{"formula": "oxygen vacancy in TiN(001)/monoclinic HfO₂(010)/TiN(001) capacitor stack with 7.5 nm⁻² of additional oxygen", "case": "9.2 Å from the electrode's outer plane at interface 2, in the monoclinic HfO2, at a site bonded to 3 Hf, 9.4×10¹³ per cm²", "xc": "HSE06", "remark": "one site in one model; not checked against measurements", "formation energy at the metal gate Fermi level, chemical potential from O₂ molecules [eV]": 6.00, "ΔE_scav for this O taking an inner N site of the electrode, with the N displaced towards or into the interface, negative if favorable [eV]": 5.42, "energy cost of moving oxygen from this site into an existing nitrogen vacancy in the electrode (negative when favourable) [eV]": 1.25, "interface segregation energy of O from this site, nearer interface (negative if favourable) [eV]": 3.73}
{"formula": "Al_N in TiN(111)/o-Hf₀.₅Zr₀.₅O₂/TiN(111) (O excess of 5.6 nm⁻²)", "case": "in the electrode's outer plane at interface 1, at a site bonded to 6 Ti, 6.3×10¹³ per cm²", "xc": "HSE06", "remark": "one site in one model; the defect moves or rebonds away from this site; run without spin; a hybrid's energy for a metal is a doubtful reference; not checked against measurements", "formation energy at the electrode's Fermi level (against fcc Al and N2 molecules) [eV]": 6.71}
{"formula": "Mo on Al's site in a stack of amorphous Al2O3 between Mo(110) electrodes", "case": "9.0 Å from the electrode's outer plane at interface 1, in the amorphous Al2O3, at a site bonded to 4 O, 8.9×10¹³ per cm²", "xc": "HSE06", "remark": "one site in one model; includes a wider rearrangement of the stack; a lone defect's would differ; a hybrid's energy for a metal is a doubtful reference; not checked against measurements", "formation energy at the electrode's Fermi level (against bcc Mo and fcc Al) [eV]": 4.56}
{"formula": "F_i in an m-ZrO₂(010) stack between TiN(001) electrodes with 5.5 O/nm² in excess", "case": "2.1 Å from the electrode's outer plane at interface 1, 9.2×10¹³ per cm²", "xc": "PBEsol", "remark": "one site in one model; includes a wider rearrangement of the stack; not checked against measurements", "formation energy at the metal gate Fermi level, chemical potential from F₂ molecules [eV]": -2.78}
{"formula": "Si on Hf's site in a stack of amorphous HfO2 between TaN(001) electrodes", "case": "2.4 Å from the electrode's outer plane at interface 1, at a site bonded to 1 N + 6 O, 8.0×10¹³ per cm²", "xc": "PBEsol", "remark": "one site in one model; includes a wider rearrangement of the stack; not checked against measurements", "formation energy with electrons exchanged at the electrode Fermi level and atoms exchanged with silicon and hcp hafnium [eV]": 2.92}
{"formula": "O_i in an W(110)/a-HfO₂/W(110) stack", "case": "2.2 Å from the electrode's outer plane at interface 2, 8.8×10¹³ per cm²", "xc": "LAK", "remark": "one site in one model; includes another atom's leaving its site; includes a wider rearrangement of the stack; not checked against measurements", "formation energy at the metal gate Fermi level, chemical potential from O₂ molecules [eV]": -5.05}